1. amorphous phase of In-Ga-Zn-O with 4:2:3 cation stoichiometry, O atom (bonded to 1 In and 2 Ga; 2.86 Å from the defect) at an O vacancy holding one H (charge +1; as H on metal; the missing O was bonded to 1 In, 1 Ga and 2 Zn; nearest metals Zn at 1.9 Å, Zn at 2.0 Å, Ga at 2.9 Å, Ga at 3.0 Å and In at 3.7 Å): r2SCAN (remark: not checked against measurements; a learned potential made the glass; includes a lasting rearrangement of the glass; without the cell's charged background, about 0.2 eV higher per unit of positive charge; with the core hole its sign may differ) O 1s BE shift (initial state only) vs. mean O BE of the defect-free film 0.52 eV, O 1s binding energy shift in the initial-state approximation, relative to the same atom without the defect 0.10 eV